Computed values

tetragonal Sc$_3$Mg$_4$Ni$_2$ in I4/mmm by DFT (PBE) -> density ρ 3.24 g/cm3, formation energy with respect to competing phases -5 meV/atom, cohesive energy 3.34 eV per atom, DOS at the Fermi level 0.59 per eV per atom